* freestanding (011)-oriented HfO2 thin film 8 cation layers thick, cut from the ferroelectric orthorhombic Pca2_1 phase, c-axis polarization, per 37 Å² cell: 1 extra NH2⁻ on the positive side, 1 extra H⁺ on the negative side: r²SCAN+rVV10 (remark: not checked against measurements) mean cation–O bond length for 2-coordinate O on the negatively polarized surface 2.05 Å, average Bader charge of O bonded to 2 cations at the negative polar face -1.31 e, mean cation–O bond length for 3-coordinate O on the negatively polarized surface 2.11 Å, average Bader charge of O bonded to 3 cations at the negative polar face -1.31 e, ⟨d(M–OH)⟩ for μ_2-OH on the P− face 2.19 Å, mean Bader charge on OH bonded to 2 cations at the negative polar face -0.71 e
* a free-standing (-111) film of 6 cation layers cut from monoclinic (P21/c) ZrO2, 2×1 cell, bare: r²SCAN+rVV10 (remark: not checked against measurements) average metal–oxygen bond distance for surface O bonded to 2 cations 1.98 Å, mean Bader charge of 2-coordinate oxygen at the surface -1.21 e, average metal–oxygen bond distance for surface O bonded to 3 cations 2.15 Å, mean Bader charge of 3-coordinate oxygen at the surface -1.34 e, average metal–oxygen bond distance for surface O bonded to 4 cations 2.20 Å, mean Bader charge of 4-coordinate oxygen at the surface -1.36 e
* a free-standing (001) film of 7 cation layers cut from α-PbO2-type (Pbcn) SnO2, indexed on a 4.7 × 5.7 × 5.2 Å cell, bare: r²SCAN+rVV10 (remark: not checked against measurements) average metal–oxygen bond distance for surface O bonded to 2 cations 1.98 Å, mean Bader charge of 2-coordinate oxygen at the surface -1.19 e, average metal–oxygen bond distance for surface O bonded to 3 cations 2.13 Å, mean Bader charge of 3-coordinate oxygen at the surface -1.26 e
* freestanding anatase (I41/amd) TiO2 (001) slab with 3 cation layers, clean surface: r²SCAN+rVV10 (remark: not checked against measurements) average metal–oxygen bond distance for surface O bonded to 2 cations 1.97 Å, mean Bader charge of 2-coordinate oxygen at the surface -1.10 e, average metal–oxygen bond distance for surface O bonded to 3 cations 1.95 Å, mean Bader charge of 3-coordinate oxygen at the surface -1.19 e
* freestanding (001)-oriented Hf0.5Zr0.5O2 thin film 3 cation layers thick, cut from the ferroelectric orthorhombic Pca2_1 phase, adsorbate-free, polar along c, Hf and Zr ordered in alternate layers: r²SCAN+rVV10 (remark: not checked against measurements; it may have no barrier to the lower form; only metastable) ⟨M–O⟩ bond length of 2-coordinated O at the positive polar (P⁺) termination 2.00 Å, ⟨q_Bader⟩ of O_2c at the positive polar surface -1.29 e, ⟨M–O⟩ bond length of 4-coordinated O at the positive polar (P⁺) termination 2.26 Å, ⟨q_Bader⟩ of O_4c at the positive polar surface -1.39 e